Task: estimate the scalar-relativistic ωB97M-V result for a pair of neutral Cd and I atoms in vacuum (lowest-energy state found, classical scattering from the repulsive branch, as a function of c.m. collision energy) (remark: not checked against measurements).
Answer: momentum-transfer cross section at 100 eV 5.55 Å², momentum-transfer cross section at 300 eV 3.63 Å², momentum-transfer cross section at 1000 eV 2.07 Å² and momentum-transfer cross section at 3000 eV 1.11 Å²

Q: What does harmonic transition-state theory on optB88-vdW//rev-vdW-DF2 give for the reaction Si2H6* + I* → SiH3SiH2* + HI* on Si-terminated HfSi(210) (axes b < c < a) (remark: the same calculation in rev-vdW-DF2 missed its lab check on barriers)?
A: The log10 of the forward reaction rate per site in s⁻¹ at unit coverages and 200 °C is -1.1, the log10 of the forward reaction rate per site in s⁻¹ at unit coverages and 300 °C is 1.5, the log10 of the forward reaction rate per site in s⁻¹ at unit coverages and 400 °C is 3.4 and the base-10 logarithm of the per-site reverse rate constant in s⁻¹ at 300 °C and unit coverages is 9.6.

Q: What does r2SCAN+rVV10 give for a free-standing (101) film of 8 cation layers cut from polar orthorhombic (Pca21) HfO2 (polar axis c, at -1.5% biaxial strain, with 1 × (OH⁻ added on the positive face and H⁺ added on the negative face) per 35 Å² cell) (remark: not checked against measurements)?
A: The Δd_1,2/d_bulk (cation layers counted from the positive-polarization face) is -8.8 %, the Δd_2,3/d_bulk (cation layers counted from the positive-polarization face) is 0.0 %, the Δd_3,4/d_bulk (cation layers counted from the positive-polarization face) is 0.1 %, the Δd_4,5/d_bulk (cation layers counted from the positive-polarization face) is 0.2 %, the Δd_5,6/d_bulk (cation layers counted from the positive-polarization face) is -1.5 % and the Δd_6,7/d_bulk (cation layers counted from the positive-polarization face) is 4.9 %.

Q: What does HSE06 (relaxed in HSE06) give for F on O's site in amorphous In-Ga-Zn oxide (In:Ga:Zn = 2:1:3) (at an O site originally bonded to Zn at 1.94 Å, Zn at 1.97 Å, In at 2.12 Å, In at 2.27 Å) (remark: a learned potential made the glass; not checked against measurements; one site in one model)?
A: The reaction energy ΔE for V_O (charge 0) + ½F₂ → filled site (charge +1) with EF at the conduction band minimum (negative if favourable) is -4.13 eV and the reaction energy ΔE for V_O (charge +2) + ½F₂ → filled site (charge +1) with EF at the conduction band minimum (negative if favourable) is -3.94 eV.

Q: What does HSE06-D3(BJ)//r2SCAN+rVV10 give for the reaction SiH2(g) + H* → SiH3* (insertion in a surface bond) at a surface Si atom at a step's edge on H-covered 4H-SiC(0001̄) surface with steps one bilayer high (slab model with a 2.62 nm² lateral cell) (remark: not checked against measurements)?
A: The ΔE‡ (from the adsorbed state) is 0.23 eV and the reverse barrier is 1.64 eV.

Task: estimate the LAK on r2SCAN geometries result for an In atom (neighbours O at 2.12, 2.14, 2.22, 2.23, 2.24 and 2.29 Å; nearest metal Ga at 3.03 Å; 3.29 Å from the defect) at interstitial H (charge +1; as a hydroxyl; nearest metals Ga at 2.4 Å, In at 2.5 Å, Ga at 2.7 Å, Ga at 2.8 Å and In at 3.2 Å) in amorphous In-Ga-Zn oxide (In:Ga:Zn = 2:2:1) (remark: such values missed their lab check, which had only other elements; a learned potential made the glass; the sign means little, as η is near 1).
Answer: quadrupole coupling constant C_Q of ¹¹⁵In 118 MHz and η (EFG) 0.90

Task: estimate the DD-PBE0 on HSE06 geometries result for Ge on Si's site next to interstitial H in α-quartz SiO2 in P3221 (charge 0, spin 1/2, about C1 symmetry, nucleus: H with 1 O at 0.97 Å, part of the defect, 2.79 Å from the atom with the most spin) (remark: this charge is never the stable one).
Answer: ¹H isotropic hyperfine coupling constant 0.05 MHz, electron–nuclear dipolar coupling A_dip of ¹H (A∥ = A_iso + 2A_dip) 1.66 MHz and integrated spin magnetization in the atom's Voronoi volume 0.002 electrons

Q: What does DFT (r2SCAN) give for a hydrogen interstitial in Ti₂AlN in P6₃/mmc, #194 (most stable site with zero-point energy, H next to 3 Ti, 3 Al and 1 N, H taken from H2 gas) (remark: not checked against measurements)?
A: The zero-point-corrected energy of solution ΔE_sol is 0.09 eV.

Q: What does ωB97X-D3(BJ) give for gaseous IrHF2⁻ (doublet, anion of: difluorohydridoiridium)?
A: The harmonic vibrational frequency of mode 1 of 6 (ascending order) is 163 1/cm, the harmonic vibrational frequency of mode 2 of 6 (ascending order) is 206 1/cm, the harmonic vibrational frequency of mode 3 of 6 (ascending order) is 402 1/cm, the harmonic vibrational frequency of mode 4 of 6 (ascending order) is 528 1/cm, the harmonic vibrational frequency of mode 5 of 6 (ascending order) is 549 1/cm and the harmonic vibrational frequency of mode 6 of 6 (ascending order) is 2392 1/cm.

Task: estimate the PBE0-D3(BJ)//ωB97X-D3(BJ) result for the gas-phase dissociative electron attachment e⁻ + Ir(CO)2(NO) → Ir(CO)2⁻ + NO (remark: not checked against measurements).
Answer: thermochemical threshold Eth(0 K) 0.14 eV

Q: What does DFT-PBEsol give for titanium hopping between interstitial positions in ordered Hf₀.₅Zr₀.₅O₂ in Pc, #7 (an ordered alloy, path: the lowest for long-range travel along one line, charge +2) (remark: depends on the cell's size; a change of spin could lower the barrier; a rival form or path lies close; the supercell may bias an open shell's anisotropy; not checked against measurements)?
A: The slope of migration energy vs. tensile biaxial strain in the (001) plane is -87 meV/% and the strain coefficient of the migration energy under uniaxial tension along [100] is -68 meV/%.

Q: What does HSE06 (partly with r2SCAN force constants) + T-matrix and Boltzmann transport give for interstitial H in C in Fd-3m (charge -1, no free-carrier scattering) (remark: the same calculation in r2SCAN missed its lab check on dopants that give free carriers; from a small supercell, whose images affect the defect strongly)?
A: The lattice heat conductivity for 1 × 10¹⁷ defects per cubic centimetre at 300 K is 2610 W/(m K), the lattice thermal conductivity κL (300 K, 1e18 defects/cm³) is 2550 W/(m K), the lattice heat conductivity for 1 × 10¹⁹ defects per cubic centimeter at 300 K is 2170 W/(m K), the phononic thermal conductivity at 300 K with 1 × 10²⁰ defects per cubic centimeter is 1190 W/(m K) and the κL at 300 K with 1 × 10²¹ defects/cm³ is 470 W/(m K).

Q: What does DFT-PBEsol give for the fcc Cu(111) / bcc W(110) junction (stacking from bottom to top, 10:8 coincidence cell, strain ≤ 1.2%, close-packed rows rotated by 6° from one crystal to the next) (remark: the same calculation in r2SCAN missed its lab check; an idealized interface)?
A: The work of adhesion between the lower Cu and the upper W is 4.05 J m-2.

Task: estimate the a collision-limit estimate on r2SCAN-D4//PBE0-D3(BJ) result for the gas-phase reaction ReI → Re + I (remark: not checked against measurements; a ground state's spin is unsure).
Answer: upper limit of log10 k∞ (k∞ in s⁻¹) at 200 °C -12.9, upper limit of log10 k∞ (k∞ in s⁻¹) at 300 °C -8.3 and upper limit of log10 k∞ (k∞ in s⁻¹) at 400 °C -5.0

Q: What does RPBE ΔSCF on r2SCAN+rVV10 geometries give for a Cl atom (in AlCl2; bonded to Al, and to Ru of the surface) of reacted AlCl3 (split into AlCl2 (on Ru) and Cl (on Ru)) on Ru(0001) (clean surface) (coverage 0.99 × 10¹⁴ cm⁻²) (remark: not checked against measurements; other products may be lower)?
A: The Cl 2p3/2 binding energy shift relative to Cl bonded to Al in gas-phase AlCl₃ (work function of the adsorbate-free surface added) is -2.91 eV.

Q: What does rev-vdW-DF2 with HSE06 band edges give for arsenic-site antimony in zinc-blende aluminum arsenide (each chemical potential set to the energy per atom of the pure element) (remark: not checked against measurements)?
A: The defect formation energy at mid-gap is 1.03 eV and the thermodynamically stable charge state at EF = E_VBM + Eg/2 is 0.00 e.

Task: estimate the rev-vdW-DF2 result for the dissociation of SiI₂OCH(CH₂N(CH₃)₂)(CH₃)* into dmap* and SiI₂* on the Si-terminated NiSi₂(111) surface (dmap: 1-dimethylamino-2-propoxide) (remark: the saddle has no imaginary mode on a rigid slab; a reactant or product has no intact minimum).
Answer: dTS(O-Si), breaking bond 1.92 Å, net Bader charge of the adsorbate at the transition state -0.57 e and ΔE_ZPE‡ for the forward reaction -0.04 eV

Q: What does harmonic transition-state theory on RPBE//rev-vdW-DF2 give for the reaction TaH2(Cp)* → TaH2* + (Cp)* on Si-terminated TaSi2(10-12) (remark: the surface itself rearranges; the path may rise further; the barrier may be far too high, as the path may not begin at the reactant's lowest pose; only an estimate, as no saddle converged)?
A: The log10 k_fwd (s⁻¹) at 200 °C is -14.0, the log10 k_fwd (s⁻¹) at 300 °C is -9.1, the log10 k_fwd (s⁻¹) at 400 °C is -5.7 and the base-10 logarithm of the per-site reverse rate constant in s⁻¹ at 300 °C and unit coverages is 8.6.

Q: What does optB88-vdW//rev-vdW-DF2 give for the reaction Nb(N(CH3)2)5(g) + 2 SiH3N(CH3)2(g) → NbSi2(s) + 7 CH3NCH2(g) + 13/2 H2(g) (remark: this method missed its lab check, putting depositions too far uphill)?
A: The reaction energy without zero-point or thermal corrections is 8.06 eV, the free energy change of the reaction at 200 °C, 1 bar of each gas is -0.27 eV, the free energy change of the reaction at 300 °C, 1 bar of each gas is -1.72 eV and the free energy change of the reaction at 400 °C, 1 bar of each gas is -3.19 eV.

Task: estimate the harmonic transition-state theory on rev-vdW-DF2 result for the reaction CH3C(O)CHC(CH2)O* → CH2C(O)CHC(CH2)O* + H* on Rh(111) (remark: this method missed its lab check on barriers).
Answer: log10 k_fwd (s⁻¹) at 200 °C 10.7, log10 k_fwd (s⁻¹) at 300 °C 10.9, log10 k_fwd (s⁻¹) at 400 °C 11.1 and base-10 logarithm of the per-site reverse rate constant in s⁻¹ at 300 °C and unit coverages 7.7

Q: What does r2SCAN+rVV10 give for a free-standing (010) slab of polar orthorhombic (Pca21) ZrO₂ with 6 cation layers (polar axis along c, 2 HCl adsorbed on each surface per 27 Å² cell) (remark: the same calculation in HSE06 missed its lab check; sensitive to the arrangement of H; the k-mesh can miss a band edge)?
A: The mean bulk-based ionization potential (IP) of the top and bottom surfaces is 8.73 eV.

Task: estimate the rev-vdW-DF2 result for Mo(CO)6 adsorbed on bare W(110) (coverage 0.88 per nm², intact) (remark: the same calculation in r2SCAN+rVV10 missed its lab check; at best metastable, as a reacted form is lower in r2SCAN+rVV10).
Answer: Ead (negative values indicate attraction to the surface) -4.55 eV

Task: estimate the optB88-vdW//rev-vdW-DF2 result for NiCl2 adsorbed on Al/Ni-terminated NiAl(110) (remark: the same calculation in rev-vdW-DF2 missed its lab check).
Answer: adsorption energy, with more negative values meaning stronger binding -3.09 eV and E_f [reference phases: Ni(s), HCl(g), H₂(g)] -1.82 eV

Task: estimate the PBE0-D3(BJ) on r2SCAN+rVV10 geometries result for the reaction Si-N + HF → Si-F + H-N of one molecule with one Si-N bond in vitreous Si₄O₅N₂ (attack at Si bearing 2 O and 2 N, one 1.73 Å bond chosen as representative, leaving N attached to 3 Si with its other bonds 107° and 129° from it) (remark: a learned potential made the glass).
Answer: calculated supercell bandgap at the Γ point prior to insertion of the molecule 6.73 eV and calculated band gap Eg of the simulation cell (Γ point, pre-reactive complex) 6.74 eV